Simulation summary

Nb1 S12 Y6 (R-3) | MACE-MPA-0 (machine-learned potential) | formation energy -1.7 eV per atom